Crystal & Case & Theory & Remark & Result \\
\hline
amorphous SiO2 with 4.1 OH per nm² & reaction O-H* + Hf(MeCp)2Me2 → O-Hf(MeCp)2Me* + CH4 (Hf(MeCp)2Me2 = dimethylbis(methylcyclopentadienyl)hafnium) at a full inhibitor layer of (dimethylamino)trimethylsilane (bound by SiMe3(NMe2) + H* → SiC3H9* + C2H7N; 2.8 per nm²), 1.45 nm² cell, gas at 10 Pa & transition-state theory on optB88-vdW//r2SCAN+rVV10 & not checked against measurements; from a constrained structure, not a true saddle; one patch of a glass that a learned potential made; the slab has a lower form; with estimated vibrations & activation energy of the reaction from the adsorbed state, from the local Arrhenius slope at 250 °C 2.31 eV; log10 of the surface reaction rate constant relative to the adsorbed state, k in s⁻¹, T = 250 °C -10.1; log10 of the fraction of impinging molecules that react at 250 °C -21.0 \\
a-InGaZnO4 model prepared by cooling at 3 K/ps & Zn atom (bonded to 4 O at 1.98 to 2.10 Å), defect-free, quenched sample 4 & LAK on r2SCAN geometries & such values missed their lab check; a learned potential made the glass & ⁶⁷Zn quadrupole coupling constant (C_Q) -23.3 MHz \\